Calculated properties

crystal; case; theory; remark; result
amorphous InGaZnO4 of low density (5.53 g/cm³); "O atom (neighbours In at 2.11 Å (which has 5 O), In at 2.23 Å (6 O), In at 2.25 Å (6 O), In at 2.33 Å (4 O); 3.52 Å from the defect) at an O vacancy (charge +1; the missing O was bonded to 3 In; nearest metals In at 2.1 Å, In at 2.3 Å, In at 2.4 Å, Ga at 3.6 Å and Zn at 3.7 Å)"; DFT (r2SCAN); "a learned potential made the glass; this form is never the stable one in HSE06"; "net s spin on the atom (in its PAW sphere) 0.007 electrons; net p spin on the atom (in its PAW sphere) 0.036 electrons"
a-InZnO (In:Zn = 2:1); "O atom (neighbours In at 2.15 Å (which has 4 O), In at 2.17 Å (6 O), In at 2.17 Å (5 O), In at 2.22 Å (5 O); 3.5 Å from the defect) at an O vacancy (charge +1; the missing O was bonded to 2 In and 1 Zn; nearest metals Zn at 2.0 Å, In at 2.0 Å, In at 2.0 Å, In at 3.6 Å and Zn at 3.6 Å)"; HSE06 on r2SCAN geometries; "a learned potential made the glass; the structure isn't a minimum in HSE06; it may ionize in a larger cell; this form is never the stable one in HSE06"; "net s spin on the atom (in its PAW sphere) 0.005 electrons; net p spin on the atom (in its PAW sphere) 0.043 electrons"
amorphous mixed oxide of indium, gallium and zinc in the atomic proportions 1:3:2; "H atom (nearest O at 0.990 and 2.41 Å; its O has Ga at 1.96 Å (which has 5 O), In at 2.18 Å (6 O), Zn at 2.29 Å (5 O)) at an O vacancy holding two H (charge +1; as one H on metal and a hydroxyl; the missing O was bonded to 2 Ga and 2 Zn; nearest metals Zn at 1.7 Å, Ga at 1.9 Å, Ga at 2.3 Å, Zn at 2.5 Å and Ga at 3.4 Å)"; HSE06 on r2SCAN geometries; "a learned potential made the glass; it may ionize in a larger cell; this form is never the stable one in HSE06"; net s spin on the atom (in its PAW sphere) -0.004 electrons
amorphous mixed oxide of indium, gallium and zinc in the atomic proportions 5:1:6; "O atom (neighbours Zn at 1.92 Å (which has 4 O), In at 2.05 Å (6 O), Zn at 2.11 Å (4 O), In at 2.22 Å (6 O); 2.54 Å from the defect) at interstitial H (charge 0; as H on metal; nearest metals Zn at 1.7 Å, In at 2.3 Å, In at 2.5 Å, In at 3.1 Å and Zn at 3.2 Å)"; LAK on r2SCAN geometries; "a learned potential made the glass; the structure isn't a minimum in HSE06; this form is never the stable one in HSE06"; "net s spin on the atom (in its PAW sphere) 0.003 electrons; net p spin on the atom (in its PAW sphere) 0.089 electrons"
amorphous mixed oxide of indium, gallium and zinc in the atomic proportions 1:1:4; "Ga atom (neighbours O at 1.85, 1.86 and 1.88 Å; nearest metal Zn at 2.87 Å; 1.78 Å from the defect) with the most spin in its sphere at an O vacancy (charge +1; the missing O was bonded to 1 In, 1 Ga and 2 Zn; nearest metals Ga at 1.8 Å, Zn at 2.0 Å, In at 2.5 Å, Zn at 2.6 Å and Ga at 3.2 Å)"; LAK on r2SCAN geometries; "a learned potential made the glass; this form is never the stable one in HSE06"; "net s spin on the atom (in its PAW sphere) 0.080 electrons; net p spin on the atom (in its PAW sphere) 0.093 electrons; net d spin on the atom (in its PAW sphere) 0.007 electrons"